Within r2SCAN meta-GGA, Na4CoO4 in P212121 is found to have an enthalpy of formation of -1.5 eV atom⁻¹. K2FeVF6 in I4/mmm was studied in r²SCAN+U, where its density ρ equals 3.52 g/cm³ and its energy above the convex hull of competing phases equals 16 meV per atom. Within r²SCAN+D4, C5H3NCl4 in P1 (no spin) is found to have an atomic volume of 16 Å³ per atom. LiMnN in P2_1/c was studied in r2SCAN meta-GGA, where its enthalpy of formation equals -0.6 eV atom⁻¹. Within r2SCAN meta-GGA, Ba2Fe3O6Te in P4_2/mmc is found to have a calculated smallest direct band-gap energy Eg,dir of 1.73 eV. Within r2SCAN meta-GGA, La2Th5O13 in R-3m is found to have a net spin moment of 0.0 Bohr magnetons per atom. TlCu4Br5 in P-4m2 was studied in r²SCAN+rVV10, where its density ρ equals 5.98 g/cm³ and its cohesive energy equals 3.07 eV atom⁻¹. Sr4NiTaO8 in Cmcm was studied in r²SCAN+U (remark: the magnetic order is undecided), where its net spin moment equals 0.1 Bohr magnetons per atom. Within r²SCAN+rVV10, Ni3TlGeS2 in R-3m is found to have an atomic volume of 15 Å³ per atom. YRuZnH6 in F-43m was studied in r2SCAN meta-GGA, where its enthalpy of formation equals -0.3 eV atom⁻¹. Within DFT (PBE), YNiZn in Pnma is found to have a calculated bandgap of 0.0 eV. Ti2Ta3C3N2 in R3m was studied in r2SCAN meta-GGA, where its net spin moment equals 0.0 Bohr magnetons per atom. Within r2SCAN meta-GGA, PaOs2Si2 in I4/mmm is found to have an atomic volume of 17 Å³ per atom. Within DFT (PBEsol), CuNbS2 in R3m is found to have a net spin moment of 0.0 Bohr magnetons per atom. TaNi4P2 in P4_2/mnm was studied in DFT (PBE), where its density ρ equals 9.57 g/cm³, its energy above the convex hull of competing phases equals 1 meV per atom, its cohesive energy equals 5.46 eV atom⁻¹ and its Fermi-level density of states equals 0.68 per eV per atom. Within r²SCAN+rVV10, ordered SrHfTe2.5Se0.5 in Pmc2_1 is found to have a density ρ of 6.75 g/cm³, an energy above the convex hull of competing phases of 71 meV per atom, a cohesive energy of 4.67 eV atom⁻¹ and a Fermi-level density of states of 0.00 per eV per atom.